Computed values

TaVWRu (space group P4mm), -1.5% uniaxial strain along [110] / HSE06 / lowest Γ-point phonon frequency excluding acoustic modes (imaginary reported as negative) 120.2 1/cm
chalcopyrite CdSiAs2 (space group I-42d), (100) in-plane biaxial strain of +1% / HISS / lowest Γ-point phonon frequency excluding acoustic modes (imaginary reported as negative) 59.40 1/cm
Bi1 P1 Tl2 (space group I-42d) / LDA / density of states within about 0.2 eV of the Fermi energy 0.114 states/eV per atom
CaSb2ZrO6 (space group R3) / PBEsol / hole effective mass (harmonic mean over directions) 4.848 mₑ
Al1 Ga5 In2 P8 (space group P3m1) / PBEsol / incompressibility 79 GPa
Cd1 Hg2 Te4 Zn1 (space group P-4m2), (110) in-plane biaxial strain of -1% / r2SCAN (remark: without LO-TO splitting) / highest optical phonon frequency at Γ 172 1/cm
Ga1 Li1 Mg2 S4 (space group I-42m) / PBEsol+D3 / electron band mass 0.28 mₑ
O2 S3 Sc2 Sr2 (space group C2/m) / r2SCAN / mean first-shell distance at the Sc site 1.878 angstrom
chalcopyrite ZnGeAs2 (space group I-42d), (001) in-plane biaxial strain of +3.6% / PET-OMAD-S (machine-learned potential) / total energy per atom referenced to zero strain 16.81 meV per atom / mean in-plane stress σ∥ (positive = tensile) 3.044 GPa
Cd1 Ga1 Ir1 Rh1 (space group F-43m) / LDA / computed E_gap 0.00 eV
zinc-blende SiGe, at p = 6 GPa / PBEsol / νH 0.264 / longitudinal wave velocity of the polycrystalline aggregate 6.670 km s⁻¹ / speed of sound (shear waves, polycrystal) 3.780 km s⁻¹ / Debye temperature (elastic) 461.6 K
cubic Mg2Si, ε_[001] = -2.4%, uniaxial / TASK / computed lowest direct band-gap energy E_dir 2.821 eV [experiment: unstrained Mg2Si (Fm-3m): smallest direct gap = 2.17 eV]